{"formula": "N on O's site near the interface of amorphous HfO2 on amorphous InGa3Zn2O8", "case": "1.1 Å into the amorphous HfO2 from interface 1, at a site bonded to 3 Hf", "xc": "HSE", "remark": "one site in one model", "M_tot (spin) for charge state +5 [μ_B]": 0.00, "nearest-neighbor distance of the N atom, to O, charge state +5 [Å]": 1.201, "IAO charge of the N atom, charge state +5 [e]": 0.37}
{"formula": "a Ga vacancy with added 2 H near the interface of Al2O3 on As-terminated In0.5Ga0.5As(001)", "case": "5.4 Å into the In0.5Ga0.5As from interface 1, the upper As-terminated (001) face of In0.5Ga0.5As against Al2O3", "xc": "HSE", "remark": "one site in one model", "M_tot (spin) for charge state -1 [μ_B]": 0.00}
{"formula": "Si-for-C substitution in the near-interface region of the SiO2/4H-SiC(1-100) stack", "case": "on the 4H-SiC side, 1.9 Å from interface 1, site with 4 Si nearest neighbors", "xc": "HSE", "remark": "one site in one model", "M_tot (spin) for charge state 0 [μ_B]": 0.00, "shortest bond length of the Si atom, to Si, charge state 0 [Å]": 2.164, "IAO charge of the Si atom, charge state 0 [e]": -0.34}
{"formula": "H atom in an interstitial position near the boundary between orthorhombic HfO2(100) and amorphous SiO2", "case": "z = 2.8 Å into a-SiO2 (z = 0 at interface 2), nearest bonded atoms 1 O at q = +1, 1 Hf and 1 Si at q = -1", "xc": "HSE", "remark": "one site in one model; its depth differs with its charge", "M_tot (spin) for charge state +1 [μ_B]": 0.00, "nearest-neighbor distance of the H atom, to O, charge state +1 [Å]": 0.964, "IAO charge of the H atom, charge state +1 [e]": 0.43}
{"formula": "C on O's site with added F near the interface of amorphous SiO2 on amorphous InGaZnO4 (model 2)", "case": "1.9 Å into the amorphous InGaZnO4 from interface 1", "xc": "HSE", "remark": "one site in one model; its depth differs with its charge", "M_tot (spin) for charge state +1 [μ_B]": 0.00}
{"formula": "oxygen vacancy with an added hydrogen atom near the interface of Al2O3 deposited on GaN(0001)", "case": "1.1 Å inside the a-Al2O3 layer, measured from interface 2 with the N-face (000-1) of GaN", "xc": "HSE", "remark": "one site in one model", "M_tot (spin) for charge state -1 [μ_B]": 0.00, "nearest-neighbor distance of the H atom, to Al, charge state -1 [Å]": 1.610, "IAO charge of the H atom, charge state -1 [e]": -0.29}
{"formula": "near-interface N vacancy in Si3N4/Si(111)", "case": "at a depth of 3.2 Å in amorphous Si3N4 from interface 1, 3-fold coordinated by Si", "xc": "HSE", "remark": "one site in one model", "M_tot (spin) for charge state +1 [μ_B]": 0.00, "shortest Si-Si distance across the vacancy in charge state +1 [Å]": 2.81}
{"formula": "N on O's site near the interface of SiO2 on Si(001)", "case": "5.5 Å into the amorphous SiO2 from interface 2, at a site bonded to 2 Si", "xc": "HSE", "remark": "one site in one model", "M_tot (spin) for charge state 0 [μ_B]": 1, "nearest-neighbor distance of the N atom, to Si, charge state 0 [Å]": 1.693, "IAO charge of the N atom, charge state 0 [e]": -0.80, "Hirshfeld spin on the main spin-bearing atom, N, q = 0 [μ_B]": 0.75}